Relaxed structures from a DFT study of Si on As's site at the Ga core of the Frank partial of vacancy type in GaAs (F-43m)

They can include metastable forms and reference structures, such as a clean host or a free molecule. Learned potentials proposed many of the starting structures, and made any amorphous part.

The defect in the dipole's cell (As307Ga308Si, charge -1), relaxed in r2SCAN:
616
Lattice="21.3215 -21.2769 -1.8854 20.0624 21.2769 1.9412 0 0 16.0337" pbc="T T T"
As 23.969 -11.874 0.05
Ga 26.289 -11.036 0.029
As 26.295 -8.582 0.033
Ga 28.544 -7.608 0.015
As 33.065 -7.453 0.028
Ga 7.865 -6.638 0.043
As 28.511 -5.21 0.024
Ga 24.031 -4.532 0.033
As 7.915 -4.168 0.032
As 35.274 -3.737 0.046
Ga 10.279 -3.615 -0.032
Ga 3.351 -2.955 0.03
As 24.152 -2.098 0.045
Ga 26.441 -1.217 -0.035
As 3.495 -0.47 0.042
As 37.705 -0.357 0.048
As 19.101 -18.344 0.091
Ga 21.487 -17.58 0.093
As 21.58 -15.117 0.072
Ga 23.938 -14.336 0.06
Ga 16.942 -14.102 0.077
As 17.001 -11.635 0.07
Ga 19.347 -10.946 0.065
Ga 12.429 -10.401 0.078
As 19.384 -8.496 0.062
As 12.447 -7.946 0.089
Ga 21.708 -7.747 0.052
Ga 14.816 -7.388 0.059
Ga 35.268 -6.262 0.05
As 21.724 -5.302 0.052
As 14.851 -4.957 0.06
Ga 17.199 -4.327 0.065
Ga 30.534 -3.847 0.055
Ga 37.631 -2.854 0.054
As 17.255 -1.909 0.086
Ga 19.573 -1.176 0.063
Ga 12.706 -0.595 0.094
Ga 14.96 2.115 0.216
As 12.604 1.736 0.869
Ga 9.473 7.571 1.786
As 7.359 6.185 1.938
As 14.094 7.653 1.923
As 9.532 10.028 1.874
As 16.307 11.024 1.949
Ga 11.684 11.338 1.911
Ga 27.459 -14.288 2.035
As 27.475 -11.788 2.04
Ga 29.69 -10.624 2.017
As 29.766 -8.166 2.034
Ga 25.155 -7.76 2.039
Ga 31.893 -6.776 2.038
As 25.158 -5.313 2.043
Ga 27.421 -4.38 2.031
As 31.883 -4.271 2.042
As 4.504 -3.833 2.032
Ga 6.893 -3.164 2.034
Ga 34.047 -2.944 2.046
Ga 23.011 -1.255 2.038
As 7.172 -0.651 2.023
As 34.061 -0.312 2.04
Ga 4.811 0.319 2.021
Ga 31.86 0.98 2.024
As 22.994 1.176 2.044
Ga 25.303 1.954 2.038
As 4.967 2.82 2.01
As 32.15 3.469 2.019
Ga 7.375 3.61 2.017
Ga 34.533 4.027 2.023
As 25.301 4.363 2.026
As 18.541 4.522 2.042
Ga 27.647 4.926 2.02
Ga 20.83 5.301 2.025
As 34.648 6.516 2.013
As 27.724 7.362 2.006
As 20.846 7.741 1.992
Ga 30.102 7.866 2.009
Ga 23.16 8.481 1.997
Ga 16.339 8.582 1.962
As 30.123 10.324 2
As 23.187 10.925 1.982
Ga 25.527 11.606 1.989
Ga 18.612 11.865 1.964
As 25.562 14.054 1.978
As 18.636 14.321 1.954
Ga 20.975 15.105 1.965
As 21.043 17.565 1.958
As 22.676 -18.407 2.102
Ga 17.93 -17.493 2.094
As 25.117 -15.147 2.067
As 18.059 -15.013 2.08
Ga 20.42 -14.277 2.077
As 20.479 -11.814 2.068
As 13.545 -11.337 2.071
Ga 22.815 -11.042 2.056
Ga 15.897 -10.716 2.073
As 22.844 -8.585 2.054
As 15.924 -8.266 2.074
As 8.959 -7.565 2.055
Ga 18.272 -7.621 2.067
Ga 11.309 -6.962 2.064
As 18.3 -5.185 2.07
As 11.325 -4.478 2.069
Ga 20.617 -4.453 2.057
Ga 13.736 -4.114 2.066
As 20.698 -2.016 2.058
As 27.715 -1.949 2.059
As 13.71 -1.719 2.074
Ga 16.089 -1.077 2.077
Ga 38.945 0.452 2.05
As 16.261 1.315 2.091
Ga 18.529 2.091 2.06
Ga 13.997 5.259 2.126
As 11.572 4.744 2.534
As 12.748 1.498 3.385
As 10.85 6.881 3.661
Ga 12.897 8.278 3.904
As 12.891 10.71 3.921
As 15.147 14.247 3.942
As 17.5 17.597 3.947
As 19.966 20.876 3.948
Ga 26.277 -11.036 4.045
As 26.286 -8.579 4.046
As 12.448 -7.937 4.045
Ga 28.52 -7.578 4.028
As 33.074 -7.47 4.039
As 28.509 -5.184 4.041
Ga 24.016 -4.544 4.049
As 35.281 -3.741 4.047
Ga 3.351 -2.958 4.028
Ga 29.516 -1.704 3.951
Ga 26.36 -1.255 4.042
As 3.5 -0.474 4
Ga 1.159 0.397 3.996
As 30.528 0.488 4.034
Ga 35.351 0.508 4.035
As 26.391 1.135 4.049
Ga 21.866 2.015 4.047
Ga 15.046 2.109 4.027
As 8.554 2.614 4.045
As 35.611 3.043 4.032
Ga 3.746 3.653 3.996
As 28.731 4.109 4.043
As 21.916 4.451 4.036
Ga 31.119 4.47 4.038
Ga 24.223 5.194 4.044
Ga 17.435 5.344 4.045
As 31.207 6.932 4.017
Ga 33.57 7.478 4.02
As 24.271 7.625 4.002
As 17.44 7.778 3.986
Ga 26.611 8.276 3.988
Ga 19.736 8.584 3.997
As 26.641 10.711 3.987
As 19.748 11.034 3.975
Ga 29.015 11.251 4.001
Ga 15.13 11.77 3.951
Ga 22.074 11.798 3.983
As 22.119 14.255 3.972
Ga 24.472 14.97 3.983
Ga 17.463 15.128 3.956
Ga 19.867 18.399 3.957
As 19.102 -18.345 4.102
Ga 21.489 -17.583 4.106
As 21.578 -15.12 4.085
Ga 23.935 -14.34 4.074
Ga 16.938 -14.109 4.082
As 23.962 -11.876 4.063
As 16.999 -11.643 4.075
Ga 19.345 -10.951 4.072
Ga 12.434 -10.392 4.06
As 19.381 -8.501 4.069
Ga 21.705 -7.755 4.059
Ga 14.813 -7.37 4.084
Ga 7.857 -6.634 4.059
Ga 35.273 -6.267 4.057
As 21.713 -5.312 4.061
As 14.84 -4.933 4.093
Ga 17.192 -4.325 4.075
As 7.9 -4.161 4.063
Ga 30.56 -3.861 4.051
Ga 37.635 -2.854 4.062
As 24.088 -2.112 4.06
As 17.247 -1.906 4.064
Ga 19.562 -1.169 4.05
Ga 12.712 -0.787 4.134
As 37.705 -0.356 4.053
Ga 8.247 0.113 4.147
As 19.564 1.263 4.09
As 15.173 4.502 4.087
Ga 10.269 -3.64 4.176
Ga 11.03 3.091 4.249
As 10.354 -1.221 4.815
Ga 28.606 1.814 4.799
Ga 9.56 7.326 5.787
As 9.601 9.871 5.832
As 7.348 6.146 5.901
As 13.994 7.522 5.938
Ga 11.687 11.311 5.924
Ga 27.493 -14.309 6.047
As 27.49 -11.804 6.036
Ga 29.72 -10.667 5.957
As 29.777 -8.193 6.003
Ga 31.895 -6.782 6.037
Ga 27.418 -4.37 6.046
As 31.896 -4.275 6.045
As 4.468 -3.848 6.042
As 27.745 -1.945 6.046
As 34.122 -0.345 6.049
Ga 4.664 0.339 6.03
Ga 31.918 0.851 6.04
Ga 25.224 1.906 6.04
As 4.95 2.821 5.999
As 32.146 3.4 6.03
Ga 7.375 3.601 6.017
Ga 34.516 4.014 6.034
As 25.339 4.339 6.028
Ga 27.669 5.055 6.025
Ga 20.812 5.29 6.042
As 34.644 6.505 6.026
As 27.708 7.455 6.012
As 20.858 7.734 5.998
Ga 30.104 7.88 6.015
Ga 16.25 8.514 5.98
Ga 23.169 8.484 6.003
As 30.13 10.335 6.007
As 23.187 10.925 5.99
As 16.282 10.977 5.961
Ga 25.532 11.587 5.997
Ga 18.591 11.842 5.975
As 25.561 14.041 5.99
As 18.626 14.305 5.963
Ga 20.967 15.096 5.972
As 21.041 17.559 5.962
As 22.688 -18.406 6.114
Ga 17.927 -17.492 6.102
As 25.135 -15.148 6.075
As 18.056 -15.012 6.09
Ga 20.416 -14.276 6.086
As 20.476 -11.813 6.077
As 13.534 -11.317 6.077
Ga 22.812 -11.04 6.067
Ga 15.895 -10.731 6.079
As 22.842 -8.583 6.064
As 15.923 -8.286 6.076
Ga 25.153 -7.757 6.051
As 8.972 -7.571 6.06
Ga 18.268 -7.628 6.074
Ga 11.358 -7.09 6.077
As 25.157 -5.309 6.054
As 18.291 -5.194 6.077
As 11.411 -4.662 6.083
Ga 20.606 -4.461 6.065
Ga 13.748 -4.011 6.1
Ga 6.835 -3.166 6.064
Ga 34.07 -2.96 6.054
As 20.649 -2.027 6.067
As 13.859 -1.567 6.142
Ga 22.959 -1.263 6.055
Ga 16.21 -1.034 6.087
As 6.923 -0.635 6.084
Ga 38.954 0.45 6.059
As 22.942 1.166 6.051
As 16.06 1.368 6.134
Ga 18.393 2.106 6.08
As 18.51 4.533 6.07
Ga 13.899 5.073 6.073
As 12.111 3.427 6.382
As 10.384 -1.185 7.342
Ga 28.607 1.816 7.275
As 10.707 6.856 7.843
Ga 12.832 8.2 7.936
As 12.874 10.661 7.935
Ga 26.29 -11.037 8.044
As 26.295 -8.581 8.049
Ga 28.544 -7.611 8.023
As 28.523 -5.207 8.034
As 7.915 -4.168 8.048
Ga 30.562 -3.864 8.04
Ga 10.28 -3.615 7.985
Ga 3.351 -2.955 8.047
As 24.086 -2.11 8.049
Ga 26.357 -1.25 8.042
Ga 8.334 0.209 7.963
Ga 1.157 0.398 8.035
As 30.526 0.488 8.043
As 26.392 1.139 8.03
As 8.585 2.821 8.045
As 35.611 3.04 8.039
Ga 3.766 3.653 8.005
As 28.731 4.115 8.012
As 21.924 4.449 8.041
Ga 31.119 4.471 8.019
Ga 24.228 5.193 8.014
As 31.206 6.934 8.018
Ga 33.566 7.492 8.024
As 24.269 7.624 8.012
As 17.448 7.777 7.982
Ga 26.609 8.273 8.032
Ga 19.742 8.582 7.992
As 26.638 10.707 8.012
As 19.748 11.03 7.981
Ga 29.01 11.249 8.009
Ga 15.11 11.755 7.957
Ga 22.072 11.794 7.99
As 15.142 14.24 7.951
As 22.109 14.248 7.98
Ga 24.459 14.959 7.987
Ga 17.461 15.126 7.963
As 17.503 17.598 7.955
Ga 19.875 18.401 7.965
As 19.991 20.88 7.956
As 19.101 -18.344 8.108
Ga 21.487 -17.579 8.11
As 21.58 -15.117 8.089
Ga 23.938 -14.336 8.076
Ga 16.941 -14.103 8.094
As 23.97 -11.874 8.066
As 16.999 -11.637 8.087
Ga 19.345 -10.948 8.081
Ga 12.429 -10.402 8.094
As 19.38 -8.499 8.079
As 12.446 -7.947 8.106
Ga 21.703 -7.753 8.069
As 33.069 -7.457 8.05
Ga 14.815 -7.389 8.076
Ga 7.865 -6.638 8.06
Ga 35.272 -6.265 8.068
As 21.71 -5.31 8.069
As 14.849 -4.958 8.078
Ga 24.012 -4.542 8.057
Ga 17.196 -4.328 8.084
As 35.281 -3.74 8.068
Ga 37.635 -2.855 8.072
As 17.248 -1.909 8.108
Ga 29.516 -1.707 8.119
Ga 19.563 -1.175 8.09
Ga 12.707 -0.595 8.112
As 3.495 -0.47 8.059
As 37.707 -0.358 8.066
Ga 35.351 0.506 8.062
As 19.57 1.257 8.054
Ga 21.869 2.012 8.058
As 15.113 4.519 8.117
Ga 17.39 5.347 8.079
Ga 14.959 2.115 8.234
Ga 10.734 4.351 8.159
As 12.603 1.736 8.889
Ga 9.475 7.566 9.802
As 14.093 7.653 9.941
As 9.536 10.022 9.891
Ga 11.686 11.334 9.929
Ga 29.69 -10.623 10.028
As 29.766 -8.165 10.044
Ga 27.421 -4.38 10.037
As 4.504 -3.833 10.049
As 27.717 -1.95 10.016
As 7.172 -0.651 10.04
Ga 4.811 0.319 10.037
Ga 25.303 1.954 10.043
As 4.967 2.82 10.027
As 32.15 3.468 10.04
Ga 7.375 3.608 10.034
Ga 34.532 4.026 10.041
As 25.301 4.363 10.036
Ga 27.647 4.926 10.036
Ga 20.829 5.301 10.044
As 7.359 6.183 9.954
As 34.647 6.515 10.029
As 27.724 7.362 10.02
As 20.846 7.741 10.01
Ga 30.101 7.865 10.023
Ga 23.16 8.481 10.013
Ga 16.338 8.582 9.98
As 30.123 10.323 10.015
As 23.187 10.925 9.999
As 16.307 11.024 9.967
Ga 25.527 11.606 10.005
Ga 18.612 11.865 9.981
As 25.562 14.054 9.994
As 18.636 14.321 9.972
Ga 20.975 15.105 9.983
As 21.043 17.565 9.976
As 22.677 -18.407 10.119
Ga 17.931 -17.492 10.111
As 25.117 -15.147 10.083
As 18.06 -15.012 10.097
Ga 20.42 -14.276 10.094
Ga 27.459 -14.288 10.051
As 20.479 -11.813 10.084
As 27.475 -11.788 10.056
As 13.547 -11.332 10.087
Ga 22.816 -11.042 10.073
Ga 15.9 -10.714 10.09
As 22.845 -8.585 10.07
As 15.925 -8.263 10.091
Ga 25.156 -7.76 10.056
As 8.959 -7.564 10.071
Ga 18.273 -7.62 10.085
Ga 11.309 -6.961 10.081
Ga 31.893 -6.776 10.058
As 25.158 -5.313 10.056
As 18.301 -5.184 10.089
As 11.326 -4.477 10.086
Ga 20.617 -4.452 10.079
As 31.883 -4.27 10.054
Ga 13.736 -4.114 10.084
Ga 6.894 -3.165 10.05
Ga 34.047 -2.943 10.064
As 20.698 -2.016 10.082
As 13.71 -1.719 10.093
Ga 23.011 -1.254 10.073
Ga 16.089 -1.077 10.101
As 34.061 -0.312 10.058
Ga 38.945 0.452 10.068
Ga 31.859 0.979 10.053
As 22.995 1.176 10.061
As 16.261 1.315 10.11
Ga 18.529 2.091 10.081
As 18.54 4.522 10.061
Ga 13.997 5.26 10.144
As 11.572 4.743 10.552
As 12.748 1.498 11.404
As 10.85 6.88 11.68
Ga 12.896 8.278 11.923
As 12.89 10.71 11.942
Ga 28.519 -7.576 12.036
Ga 30.532 -3.844 12.036
Ga 3.352 -2.958 12.045
As 3.5 -0.475 12.017
Ga 1.159 0.397 12.013
Ga 15.046 2.11 12.046
As 35.612 3.045 12.049
Ga 3.746 3.653 12.012
As 31.21 6.943 12.033
Ga 33.574 7.484 12.036
As 24.272 7.624 12.017
As 17.44 7.778 12.004
Ga 26.612 8.277 12.004
Ga 19.737 8.585 12.015
As 26.641 10.712 12.003
As 19.749 11.034 11.992
Ga 29.016 11.252 12.016
Ga 15.13 11.77 11.969
Ga 22.075 11.797 12
As 15.147 14.247 11.961
As 22.119 14.255 11.99
Ga 24.472 14.97 12
Ga 17.463 15.128 11.974
As 17.5 17.597 11.967
Ga 19.867 18.399 11.975
As 19.966 20.876 11.965
As 19.102 -18.345 12.119
Ga 21.489 -17.583 12.123
As 21.578 -15.12 12.102
Ga 23.935 -14.34 12.091
Ga 16.943 -14.103 12.099
As 23.962 -11.877 12.08
As 17.003 -11.638 12.092
Ga 26.276 -11.035 12.06
Ga 19.349 -10.946 12.089
Ga 12.437 -10.389 12.077
As 26.286 -8.58 12.062
As 19.386 -8.496 12.086
As 12.45 -7.934 12.062
Ga 21.711 -7.748 12.077
As 33.07 -7.466 12.062
Ga 14.815 -7.368 12.101
Ga 7.858 -6.635 12.076
Ga 35.27 -6.264 12.075
As 21.728 -5.303 12.078
As 28.497 -5.187 12.051
As 14.843 -4.931 12.111
Ga 24.036 -4.534 12.072
Ga 17.195 -4.324 12.094
As 7.9 -4.161 12.08
As 35.275 -3.738 12.069
Ga 37.63 -2.853 12.081
As 24.153 -2.1 12.063
As 17.255 -1.905 12.085
Ga 19.573 -1.169 12.078
Ga 26.444 -1.222 12.117
As 37.704 -0.355 12.071
As 30.533 0.489 12.065
Ga 35.349 0.509 12.056
As 26.402 1.161 12.053
As 19.57 1.263 12.109
Ga 21.873 2.013 12.069
As 8.554 2.614 12.062
As 28.738 4.124 12.06
As 21.919 4.45 12.054
As 15.173 4.503 12.104
Ga 31.123 4.485 12.052
Ga 24.225 5.192 12.059
Ga 17.435 5.345 12.063
Ga 10.269 -3.64 12.193
Ga 12.711 -0.787 12.152
Ga 8.247 0.113 12.165
Ga 29.49 -1.684 12.252
Ga 11.03 3.091 12.268
As 10.353 -1.221 12.832
Ga 28.616 1.83 12.815
Ga 9.558 7.331 13.804
As 9.598 9.877 13.849
As 7.347 6.148 13.918
Ga 11.684 11.316 13.943
Ga 29.717 -10.658 13.974
As 29.771 -8.183 14.02
Ga 4.664 0.34 14.047
As 4.95 2.822 14.016
As 32.155 3.429 14.047
Ga 7.375 3.602 14.034
As 25.344 4.344 14.045
Ga 27.672 5.064 14.042
As 34.65 6.515 14.043
As 13.994 7.523 13.956
As 27.71 7.462 14.029
As 20.859 7.733 14.015
Ga 30.106 7.886 14.032
Ga 16.25 8.514 13.997
Ga 23.171 8.481 14.02
As 30.132 10.34 14.024
As 23.188 10.924 14.006
As 16.282 10.977 13.979
Ga 25.532 11.586 14.013
Ga 18.591 11.842 13.992
As 25.561 14.04 14.007
As 18.626 14.305 13.981
Ga 20.967 15.096 13.989
As 21.041 17.559 13.979
As 22.688 -18.406 14.131
Ga 17.928 -17.491 14.119
As 25.135 -15.147 14.092
As 18.056 -15.011 14.107
Ga 20.416 -14.276 14.103
Ga 27.493 -14.306 14.064
As 20.476 -11.814 14.094
As 27.489 -11.802 14.053
As 13.538 -11.311 14.094
Ga 22.811 -11.041 14.084
Ga 15.899 -10.726 14.096
As 22.842 -8.586 14.081
As 15.928 -8.282 14.093
Ga 25.151 -7.76 14.068
As 8.973 -7.571 14.078
Ga 18.273 -7.624 14.091
Ga 11.358 -7.09 14.094
Ga 31.884 -6.765 14.054
As 25.172 -5.321 14.07
As 18.3 -5.19 14.094
As 11.412 -4.662 14.1
Ga 20.617 -4.457 14.082
Ga 27.418 -4.34 14.062
As 31.861 -4.259 14.062
Ga 13.748 -4.011 14.117
As 4.468 -3.848 14.058
Ga 6.835 -3.166 14.081
Ga 34.046 -2.962 14.071
As 20.686 -2.023 14.084
Si 27.738 -1.982 14.062
Ga 23.013 -1.271 14.071
Ga 16.21 -1.034 14.104
As 6.923 -0.635 14.101
As 34.114 -0.337 14.066
Ga 38.954 0.45 14.076
Ga 31.925 0.895 14.056
As 22.957 1.162 14.067
Ga 25.238 1.912 14.056
Ga 18.397 2.106 14.096
Ga 34.526 4.026 14.051
As 18.512 4.534 14.087
Ga 13.899 5.074 14.09
Ga 20.814 5.29 14.059
As 13.859 -1.567 14.159
As 16.062 1.369 14.151
As 12.109 3.43 14.402
Ga 28.616 1.832 15.291
As 10.383 -1.185 15.359
Ga 29.495 -1.686 15.857
As 10.705 6.862 15.859
Ga 8.334 0.21 15.98
As 30.532 0.49 16.046
Ga 3.766 3.654 16.021
As 28.738 4.13 16.029
Ga 31.124 4.486 16.037
Ga 24.23 5.191 16.033
As 31.21 6.945 16.036
Ga 33.57 7.498 16.041
As 24.27 7.623 16.03
As 17.448 7.778 15.998
Ga 12.831 8.202 15.953
Ga 19.743 8.582 16.008
As 12.873 10.662 15.952
As 26.638 10.708 16.029
As 19.749 11.03 15.997
Ga 29.01 11.25 16.027
Ga 15.109 11.756 15.974
Ga 22.073 11.793 16.007
As 15.14 14.242 15.968
As 22.11 14.248 15.997
Ga 24.459 14.959 16.004
Ga 17.459 15.126 15.98
As 17.501 17.598 15.972
Ga 19.874 18.402 15.982
As 19.991 20.88 15.973
Ga 1.157 0.398 16.052
Ga 35.35 0.507 16.075
As 26.403 1.167 16.06
As 19.576 1.257 16.069
Ga 21.876 2.01 16.07
As 8.585 2.823 16.062
As 35.612 3.042 16.055
As 21.927 4.447 16.057
As 15.114 4.519 16.133
Ga 17.391 5.347 16.095
Ga 26.61 8.274 16.051
Ga 10.732 4.357 16.176
